{"compound": "(0 1 0)-oriented Ca3Ir surface", "space_group": "Pnma", "system": "slab: large", "method": "learned potential, on a structure that it relaxed and DFT didn't", "adsorption energy of OH by a learned potential, on a structure that it relaxed and DFT didn't [eV]": -2.32, "adsorption energy of OOH by a learned potential, on a structure that it relaxed and DFT didn't [eV]": 1.30, "adsorption energy of OH less that of OOH by a learned potential, on a structure that it relaxed and DFT didn't [eV]": -3.616}
{"compound": "TiCoPt2", "space_group": "P4/mmm", "system": "(111) surface", "method": "learned potential, on a structure that it relaxed and DFT didn't", "adsorption energy of OH by a learned potential, on a structure that it relaxed and DFT didn't [eV]": -0.78, "adsorption energy of CO by a learned potential, on a structure that it relaxed and DFT didn't [eV]": -1.54, "adsorption energy of OH less that of CO by a learned potential, on a structure that it relaxed and DFT didn't [eV]": 0.77}